Computed values

## atomic F adsorbed on fluorinated α-Al2O3(0001), with 5.1 terminal F and 5.1 bridging F per nm², adsorbate surface density 0.73 × 10¹⁸ m⁻²
RPBE-D3//r²SCAN+rVV10 results
remark: not checked against measurements; a bond of the surface opens
binding energy to the surface (negative if bound): -1.38 eV
E$_{ads}$ (vs. ½ F$_{2}$): -0.40 eV